First-principles data

Compound  Space group  Case  Method  Average nearest-neighbor distance [angstrom]  Shortest Ni–neighbor distance in the first coordination shell [angstrom]  Longest Ni bond length in the first coordination shell [angstrom]
orthorhombic NiSi  No. 59  +3.6% (001) biaxial strain, out-of-plane dimension fixed  GGA-PBE  2.355  2.355  2.755